Calculated properties

PBEsol predicts that the band of the Hf-N stretch of N bonded to two C and Hf (mixed with the rock of CH3 bonded to C; skeletal bend at N bonded to two C and Hf; 3 modes per cell) at the reacting site after the step Si-H* + Hf(NEtMe)4 → Si-Hf(NEtMe)3* + HNEtMe on Si(100)-(2×1), with one H on each dimer atom (1.2 nm² cell) (remark: the product may have lower forms) has an intensity-weighted band centre (harmonic) of 565 1/cm.
rev-vdW-DF2 predicts that the band of the bend of OH bonded to Si (mixed with the Si-O stretch of OH bonded to Si; motion of the slab's own bonds; the higher in wavenumber of 2 such; one mode per cell) at the reacting site before the step O-H* + SiH2I2 → O-SiH2I* + HI on a-SiO₂ (4.1 OH/nm²) (cell area 1.5 nm²) (remark: such values missed their lab check in r2SCAN+rVV10; one small patch, and a learned potential made the glass; less sure, as it couples to atoms that were held) has a wave number (harmonic) of 852 1/cm.